harmonic transition-state theory on r2SCAN+rVV10//rev-vdW-DF2 run on O2(ad) → 2 O(ad) on the Me-amd-precovered Ru(10-15) surface, 2.4 Me-amd per nm², 1.69 nm² cell, Me-amd: N,N'-dimethylacetamidinate (remark: the same calculation in rev-vdW-DF2 missed its lab check on clean surfaces' barriers) finished: log10 of the backward rate constant in s⁻¹ (300 °C, per site at unit coverages) = -20.0